Simulation summary

## Cu$_{3}$Co$_{4}$Hf$_{4}$Mg$_{3}$Sb$_{7}$(41-50) in R3, non-spin-polarized
r²SCAN results
remark: may be polar
surface energy γ: 1.45 J/m^2

## Cu$_{21}$Mn$_{3}$Si$_{3}$O$_{32}$P$_{5}$ in P1
r²SCAN results
ΔH$_{f}$: -1.42 eV/atom

## KNa3Li2Sb2 in R-3m, (01-18) surface
r2SCAN+rVV10 results
surface energy γ: 0.48 J/m^2

## Pb$_{3}$O$_{5}$ in Cmce
r²SCAN results
average volume per atom: 15.2 Å^3/atom

## Cd$_{3}$HgLi$_{4}$S$_{6}$ in P4$_{2}$cm
r2SCAN+rVV10 results
ΔH$_{f}$: -0.98 eV/atom

## Pd$_{2}$Os$_{2}$TiHf$_{2}$ in I4/mmm
GGA-PBEsol results
ΔH$_{f}$: -0.67 eV/atom

## AgSbS$_{2}$ in Pnma
r2SCAN+D4 results
K$_{0}$: 41 GPa

## orthorhombic perovskite CaKF$_{3}$(100)
r²SCAN results
surface energy γ: 0.57 J/m^2

## Zr$_{3}$Sb in I-4
r²SCAN results
mass density: 7.08 g cm⁻³
energy relative to competing phases: -18 meV/atom
cohesive energy of the solid: 5.48 eV/atom
electronic density of states at the Fermi level N(E$_{F}$): 0.60 per eV per atom

## AlMg$_{2}$AgS$_{4}$(110) in I-4
r²SCAN results
surface energy γ: 0.73 J/m^2

## TiNaRbGeO$_{5}$ in Aem2
derived from HSE06, and from the study of self-trapping (r2SCAN, with the carrier's self-interaction removed), with any spin-orbit correction results
computed energy gap, corrected for any spin-orbit coupling, minus the depth of the self-trapped electron state below the CBM: 2.57 eV

## BiSiAsO$_{5}$ in R3
r²SCAN results
ΔH$_{f}$: -1.80 eV/atom

## InClF₂ in No. 63
HSE06+D3 results
average volume per atom: 18.4 Å^3/atom

## Bi2SeS3 in Cmc21
vdW-DF-cx results
energy relative to competing phases: 32 meV/atom

## ThY$_{2}$O$_{4}$ClF(01-13) in P-3m1
r2SCAN+rVV10 results
surface energy γ: 0.84 J/m^2

## MoSn$_{30}$KSe$_{32}$ in P1
r2SCAN+rVV10 results
ΔH$_{f}$: -0.48 eV/atom